Simulation summary

When Cs2CeSe2I2 [No. 139] is calculated with r2SCAN with spin–orbit coupling, the r2SCAN-calculated gap including spin-orbit effects is 0.23 eV. We ran r2SCAN+U+rVV10 shifted to the HSE06 gap on FeClF6 [No. 4] and found that its 589 nm refractive index along an indicatrix axis inclined at 29° to a is 1.53, its real part of the refractive index for E ∥ b at 589 nm is 1.71 and its index of refraction at 589 nm for light polarized 45° from the c-axis is 1.73.